Calculated properties

a-Al₂O₃ between two TiN(001) contacts, model's only Ti atom bonded to five N in the electrode in a stack / PBEsol on r²SCAN geometries (remark: atoms' shifts narrowly missed their lab check; one small model of the interface; the stack has a lower, rebuilt form) / Ti 2p binding-energy shift in the initial-state approximation with respect to the mean peak position in the electrode interior 0.04 eV